First-principles data

Formula	System	Functional	Remark	Bader charge of C (ground state) [e]
hydroxylated wurtzite ZnO(0001), with 5.6 bridging OH per nm²	C atom (in CHO2; bonded to H and 2 O) of the adsorbed product of the step OH* + HCOOH → O2CH* + H2O, coverage 0.92 per nm²	r²SCAN on r²SCAN+rVV10 geometries	the slab has an unscreened polarization field; the product may have lower forms	1.67
(111) face of TiN with NH filling all positions of the missing next nitrogen layer	C atom (in C2H5Zn; bonded to 3 H and C) of the adsorbed product of the step N-H* + ZnEt2 → N-ZnEt* + C2H6, coverage 1.08 per nm²	r²SCAN on r²SCAN+rVV10 geometries	an idealized termination; the product may have lower forms	0.03